{"formula": "Ni2AgTe3", "sg": "P-3m1", "case": "S substituting for Te, 1 in 18", "xc": "vdW-DF2", "remark": "doubtful: it includes the strain energy of another functional's geometry", "substitution energy [eV]": -0.53}
{"formula": "KLuO2(11-20) surface", "sg": "R-3m, No. 166", "case": "6.7 Å film", "xc": "r2SCAN+D3(BJ)-ATM", "electron affinity [eV]": 1.13}